Calculated properties

Ge5SiAsP5, sheet by DFT (PBE) (remark: doubtful) → E_vac − E_CBM 4.17 eV
ordered GeS₀.₅Se₀.₅ [Pmc2₁], freestanding sheet, number of layers: 2 by r2SCAN+rVV10 (remark: doubtful) → E_vac − E_CBM 3.42 eV
ordered CdSe₀.₅Te₀.₅(11-20) slab [P3m1], 9.1 Å thick layer by DFT-LDA → E_vac − E_CBM 4.05 eV
InGaSeTe [P3m1], sheet, 3 layers by PBEsol+D3(BJ) (remark: doubtful) → E_vac − E_CBM 4.83 eV
As2S3, sheet by HSEsol → E_vac − E_CBM 3.46 eV
AuRbO₂(100) slab [Cmcm], 9.4 Å thick layer by DFT (PBE) → E_vac − E_CBM 2.40 eV
antifluorite K₂Te(111) slab, 9.5 Å thick layer by DFT (PBE) → E_vac − E_CBM 1.46 eV
La2SSe2 [P-6m2], (11-20) surface, 7.0 Å film by DFT (PBE) → E_vac − E_CBM 2.72 eV